r2SCAN gives tetragonal Ir8 Mo1 (space group I4/mmm, No. 139) a volume of 14.3 Å³/atom. r2SCAN predicts that Fe7Co2 (space group P-3m1) has a volume of 11.5 Å³/atom.